Compound  Symmetry  Theory  Remark  ΔHf [eV atom⁻¹]  experimental value
molybdenum zinc carbide Mo2ZnC  P-6m2  r²SCAN  -  0.0  -
Mn-Sn-Ni compound Mn2SnNi9  P-3m1  r²SCAN  -  -0.2  -
SrGeNb2O8  C2/m  GGA-PBEsol  -  -2.5  -
BiInSb2Te6  Cm  optB86b-vdW  doubtful: it includes the strain energy of another functional's geometry  -0.2  -
Sc2Ge2S7  C2/m  optB86b-vdW  doubtful: it includes the strain energy of another functional's geometry  -1.0  -
Ti3Pt  Pm-3n  SCAN+rVV10  -  -0.9  -
NbNS  P2_1/c  LDA  -  -1.1  -
LuSbBr6  C2  MS-B86bl  doubtful: it includes the strain energy of another functional's geometry  -1.2  -
NaN3  R-3m  MS2  doubtful: it includes the strain energy of another functional's geometry  0.0  formation enthalpy 5.1 kcal/mol, or 0.0553 eV/atom
Y2SnN2  I4/mmm  r²SCAN  -  -1.4  -
SrSbBiO6  P312  SevenNet-0 (machine-learned potential)  -  -1.7  -
Ag-Cu compound Ag5Cu4  I4/mmm  HSE  -  0.1  -